Calculated properties

formula; symmetry; method; G [GPa]; elastic modulus [GPa]
Ba2SrSeO6; Fm-3m, no. 225; r2SCAN; 60; 154